{"compound": "oxygen vacancy (V_O) close to the interface between amorphous Y2O3 and amorphous SiO2", "system": "4.3 Å into the amorphous Y2O3 from interface 1, at a site bonded to 3 Y", "method": "TASK", "remark": "one site in one model; the same calculation in HSE06 missed its lab check", "trap energy E_T − E_V for the +1/0 transition, with respect to the a-Y2O3 valence band [eV]": 4.08}